DFT results

Sb4Sc3BiSe6Te6 [Pm, No. 6] was studied in PET-OMAD-S+D3(BJ) (machine-learned potential), where its shear modulus (Hill average) equals 27.29 GPa, its Young's modulus (Hill average) equals 69.10 GPa, its highest zone-centre vibration of the computed cell equals 258.7 cm⁻¹, its energy of mixing from Sb2Sc2Se3Te3 and Sb2Bi2Se3Te3 in the R3m structure equals 17.82 meV/atom and its Poisson's ratio (Hill average) equals 0.266.
Ti6WIr5 [Cmmm, No. 65] was studied in r2SCAN+D3(BJ)-ATM+SOC, where its formation energy equals -0.83 eV/atom.
ordered Cd0.25Hg0.75S [Amm2, No. 38] was studied in DFT (PBEsol), where its energy of mixing from HgS and CdS in the P42/mnm structure equals 3.412 meV/atom.
ordered GaP0.6As0.4 [Imm2, No. 44] was studied in MACE-MPA-0 (machine-learned potential), where its shear modulus (Hill average) equals 41.34 GPa, its Young's modulus (Hill average) equals 105.2 GPa, its Poisson's ratio (Hill average) equals 0.272, its Vickers hardness (empirical estimate) equals 6.243 GPa, its longitudinal speed of sound in a polycrystal equals 5.427 km/s and its transverse speed of sound in a polycrystal equals 3.038 km/s.